How well do first-principles methods describe CoTe (P63/mmc)?

### Lattice constant c
| source | value | notes |
|---|---|---|
| measured | 5.373 Å | B8_1 |
| measured | 5.37 Å | B8 |
| PBE | 5.299 Å | calculated |
| PBEsol | 5.202 Å | calculated |
| r2SCAN | 5.326 Å | calculated |

### Formation energy
| source | value | notes |
|---|---|---|
| measured | -37.6 kJ/mol, or -0.195 eV/atom | formation enthalpy, NiAs type, 298 K |
| measured | -39 kJ/mol, or -0.2 eV/atom | formation enthalpy, 298 K |
| measured | -38 kJ/mol, or -0.197 eV/atom | formation enthalpy, 298 K |
| SevenNet-l3i5 (machine-learned potential) | -0.1 eV/atom | calculated |
| r2SCAN | -0.04 eV/atom | calculated |
| LDA | -0.181 eV/atom | calculated |
| SevenNet-0 (machine-learned potential) | -0.099 eV/atom | calculated |
| RPBE | 0.018 eV/atom | calculated |
| LAK | 0.245 eV/atom | calculated |
| r²SCAN+rVV10 | -0.061 eV/atom | calculated |
| PBEsol | -0.129 eV/atom | calculated |
| PBE | 0.027 eV/atom | calculated |
| PET-OMat-S (machine-learned potential) | -0.063 eV/atom | calculated |
| MACE-MPA-0 (machine-learned potential) | -0.083 eV/atom | calculated |

### Lattice constant a
| source | value | notes |
|---|---|---|
| measured | 3.89 Å | B8_1 |
| measured | 3.886 Å | NiAs type |
| measured | 3.882 Å | NiAs type |
| measured | 3.88 Å | B8 |
| PBE | 3.911 Å | calculated |
| PBEsol | 3.852 Å | calculated |
| r2SCAN | 3.865 Å | calculated |

### Density
| source | value | notes |
|---|---|---|
| measured | 8.77 g/cm³ | B8 |
| PBEsol | 9.268 g/cm³ | calculated |
| r²SCAN+rVV10 | 8.45 g/cm³ | calculated |
| PBE | 8.825 g/cm³ | calculated |
| r2SCAN | 8.3 g/cm³ | calculated |